a-In–Ga–Zn–O with cation ratio In:Ga:Zn = 3:2:1, O atom (bonded to 2 Ga and 2 Zn at 1.88 to 2.11 Å), quenched structure 4, no defects
functional: HSE06 on r2SCAN geometries
remark: such values missed their lab check; a learned potential made the glass
quadrupole coupling C_Q of ¹⁷O: -2.79 MHz

amorphous In-Zn oxide (In:Zn = 1:5), O atom (bonded to 4 Zn; 2.86 Å from the defect) at an O vacancy holding one H (charge +1; as H on metal; the missing O was bonded to 4 Zn; nearest metals Zn at 1.9 Å, Zn at 2.0 Å, Zn at 2.0 Å, Zn at 2.6 Å and In at 3.0 Å)
functional: r2SCAN
remark: such values missed their lab check; a learned potential made the glass
quadrupole coupling C_Q of ¹⁷O: 4.02 MHz
field-gradient asymmetry η: 0.29

non-crystalline In-Ga oxide of metal composition In:Ga = 2:1, O atom (bonded to 2 In and 1 Ga; 3.81 Å from the defect) at interstitial H (charge -1; as a hydroxyl; nearest metals In at 2.5 Å, Ga at 2.7 Å, In at 2.8 Å, In at 2.8 Å and Ga at 2.9 Å)
functional: r2SCAN
remark: such values missed their lab check; a learned potential made the glass; it may ionize in a larger cell; metals trap two of the electrons, and in HSE06 such forms are almost never as stable as charge +1; includes a lasting rearrangement of the glass
quadrupole coupling C_Q of ¹⁷O: 5.43 MHz
field-gradient asymmetry η: 0.25

a-In–Ga–Zn–O with cation ratio In:Ga:Zn = 1:1:4, O atom (bonded to 1 Ga and 2 Zn; to 1 Ga and 3 Zn without the defect; 3.89 Å from the defect) at interstitial H (charge +1; as a hydroxyl; nearest metals Zn at 2.4 Å, In at 2.5 Å, Zn at 2.5 Å, In at 2.6 Å and Zn at 2.7 Å)
functional: LAK on r2SCAN geometries
remark: such values missed their lab check; a learned potential made the glass; includes a lasting rearrangement of the glass
quadrupole coupling C_Q of ¹⁷O: 3.82 MHz